DFT results

r²SCAN+rVV10 run on I4/m Ti4O5(001)/Pm-3m ScPt3(100) junction finished: work of separation = 3.93 J m-2, d_min (film–substrate) = 2.38 angstrom, Φ(Ti4O5) − Φ(ScPt3) = -3.15 eV
r²SCAN+rVV10 run on Pm-3m RuAl(111)/P2_1/m V2O5(001) junction (remark: this method failed a lab check: work of separation) finished: work of separation = 2.26 J m-2
r²SCAN+rVV10 run on Rh(111)/baddeleyite-structured HfO2(111) stack (remark: this method failed a lab check: a work of adhesion's change between two substrates) finished: work of separation = 1.45 J m-2, metal–substrate work of adhesion W_a (not exceeding 2σ_metal) = 1.45 J m-2, contact angle (CA) = 117 °
r²SCAN+rVV10 run on P3121 Te(10-10) on P4mm PbTiO3(210) finished: work of separation = 0.49 J m-2, d_min (film–substrate) = 2.18 angstrom, interface dipole (ID) = -0.27 eV
r²SCAN+rVV10 run on W(110)/Ta-terminated Ta2N(0001) stack finished: work of separation = 6.84 J m-2, metal–substrate work of adhesion W_a (not exceeding 2σ_metal) = 6.84 J m-2, contact angle (CA) = 42 °, interfacial spacing d = 2.27 angstrom
r²SCAN+rVV10 run on P6_3/m LaBr3(10-10)/F-43m BN(111)B junction finished: work of separation = 0.07 J m-2, d_min (film–substrate) = 2.13 angstrom, interface dipole (ID) = -1.34 eV
r²SCAN+rVV10 run on Fm-3m Ca(100)/I-42m Cu2ZnGeSe4(001) junction (remark: this method failed a lab check: work of separation) finished: work of separation = 3.48 J m-2
r²SCAN+rVV10 run on I4/mcm CuAl2(110)/I4/mmm La2BiO2(101) junction finished: work of separation = 1.31 J m-2, d_min (film–substrate) = 1.81 angstrom, Φ(CuAl2) − Φ(La2BiO2) = 1.05 eV
r²SCAN+rVV10 run on I4/mmm Ba2HfS4(001)/F-43m CdS(110) junction finished: work of separation = 0.50 J m-2, d_min (film–substrate) = 2.56 angstrom, interface dipole (ID) = -1.54 eV
r²SCAN+rVV10 run on Fm-3m Ir(111) on P-3m1 SrZn2As2(0001) (remark: this method failed a lab check: work of separation) finished: work of separation = 2.21 J m-2
r²SCAN+rVV10 run on Fd-3m CoAl2O4(100)/Fd-3m Ge(100) junction finished: work of separation = 1.65 J m-2, d_min (film–substrate) = 1.85 angstrom, interface dipole (ID) = 1.31 eV
r²SCAN+rVV10 run on Pm-3m Ti3InN(100)/P6_3mc InN(11-20) junction (remark: this method failed a lab check: work of separation) finished: work of separation = 2.90 J m-2
r²SCAN+rVV10 run on TiAl(101)/TiO2-terminated BaTiO3(001) stack (remark: this method failed a lab check: a work of adhesion's change between two substrates) finished: work of separation = 2.18 J m-2, metal–substrate work of adhesion W_a (not exceeding 2σ_metal) = 2.18 J m-2, contact angle (CA) = 86 °
r²SCAN+rVV10 run on P6/mmm HfB2(11-20) on I4/mmm HfH2(101) finished: work of separation = 4.33 J m-2, d_min (film–substrate) = 1.99 angstrom, Φ(HfB2) − Φ(HfH2) = 0.79 eV
r²SCAN+rVV10 run on Fd-3m LaMg2(100)/I4/mmm Ca4As2O(001) junction (remark: this method failed a lab check: work of separation) finished: work of separation = 1.21 J m-2
r²SCAN+rVV10 run on Pm-3m Ti3InN(100)/Fm-3m Fe3Al(100) junction finished: work of separation = 5.14 J m-2, d_min (film–substrate) = 1.96 angstrom, Φ(Ti3InN) − Φ(Fe3Al) = -0.45 eV